rev-vdW-DF2//r2SCAN+rVV10 run on Pt (111), bare, reaction Ru(tmm)(CO)3 → C7H5O3Ru* + H* (by C-H scission; Ru(tmm)(CO)3 = tricarbonyl(trimethylenemethane)ruthenium), 1.07 nm² cell (remark: r2SCAN+rVV10 missed its lab check on barriers; its electronic state is in doubt; the adsorbed molecule has a nearly broken bond) finished: energy barrier with respect to the adsorbed state = 0.97 eV
r2SCAN+rVV10 run on AlN(0001), with NH2 on three in four of the top Al atoms and NH3 on the rest, carrying the product of Ru(tmm)(CO)3 → Ru(tmm)(CO)2* + CO, reaction Ru(tmm)(CO)2* + H2 → RuH(CO)2(tmm·H)* (and then RuC6H8O2 leaves to the gas), 1.00 nm² cell (remark: not checked against measurements; the polar slab has an unscreened field; the precursor's own reaction is doubtful; the saddle may be that of another motion) finished: energy barrier with respect to the adsorbed state = 0.83 eV, transition-state energy relative to the separated reactants = 0.75 eV
r2SCAN+rVV10 run on H-covered GaN(0001), strained by −1.5% in its plane, reaction H* + H* → H2(g) (recombinative desorption) at two neighbouring top atoms (Ga-H and Ga-H), H on three top atoms in four, 1.02 nm² cell (remark: this method missed its lab check on barriers) finished: activation energy E_a = 2.59 eV, reverse activation barrier measured from the adsorbed final state = 0.41 eV
r2SCAN+rVV10 run on methylated a-SiO2 representing SiOCH, with surface densities of 2.8 nm⁻² for Si-CH3 and 1.4 nm⁻² for OH, reaction O-H* + SiMe2(nOct)(NMe2) → O-SiMe2(nOct)* + HNMe2 (SiMe2(nOct)(NMe2) = (dimethylamino)dimethyl(octyl)silane), 2.90 nm² cell (remark: this method missed its lab check on barriers; one patch of a glass that a learned potential made; the slab may have a lower form) finished: energy barrier with respect to the adsorbed state = 0.64 eV, transition-state energy relative to the separated reactants = -0.48 eV